Computed values

When Ga5AlN5P (No. 8) (uniaxially strained by +0.5% along [010]) is calculated with GGA-PBE, the a is 12.26 angstrom, the lattice constant b is 3.334 angstrom, the cell length c is 7.915 angstrom, the density is 5.094 g/cm3, the mean NN distance is 1.991 angstrom and the shortest N–neighbor distance in the first coordination shell is 1.935 angstrom.